r2SCAN run on Sb4AlNAs4 in I-4 finished: D(E) averaged from about 0.2 eV below to about 0.2 eV above E_F = 0.069 states/eV per atom
PBEsol run on BaRuTe in P-6m2 finished: formation energy from the elements = -0.4 eV atom⁻¹
HSE06 run on Li4CuNBrCl in Imm2, +1% biaxial strain in the (010) plane, other dimensions held finished: calculated minimum direct band gap = 2.503 eV
MS0 run on CaMnBr5Cl in P1 finished: maximum atom-resolved spin moment = 3.053 μ_B